First-principles data

Si(100)-(2×1), with one H on each dimer atom, etch step (*Si)2(*SiH)Si(CH3) + H2O(g) → (*Si)2Si(CH3)(OH) + *SiH2 (H2O breaking the Si-Si dimer bond), 1.18 nm² cell by transition-state theory on r2SCAN+rVV10 (remark: this method missed its lab check on barriers) -> log10 reaction rate (s⁻¹ per free site, from gas, 1 Torr, 25 °C) -20.5, log10 reaction rate (s⁻¹ per free site, from gas, 1 Torr, 250 °C) -10.9, log10 reaction rate (s⁻¹ per free site, from gas, 1 Torr, 600 °C) -5.6, log base 10 of the per-second reaction rate constant of the adsorbed species at 25 °C -14.8, log base 10 of the per-second reaction rate constant of the adsorbed species at 250 °C -4.1
OH-terminated SiO2(101) (α-cristobalite, single silanols, 4.9 OH nm⁻²), etch step (*O)SiF3 + CHF3(g) → *OCHF2 + SiF4(g) (CHF3 breaking the last Si-O back bond; once the site has reacted with 2 HF), lateral cell size: 1.63 nm² by transition-state theory on RPBE//r2SCAN+rVV10 (remark: r2SCAN+rVV10 missed its lab check on barriers) -> log10 reaction rate (s⁻¹ per free site, from gas, 1 Torr, 25 °C) -58.5, log10 reaction rate (s⁻¹ per free site, from gas, 1 Torr, 250 °C) -33.5, log10 reaction rate (s⁻¹ per free site, from gas, 1 Torr, 600 °C) -20.0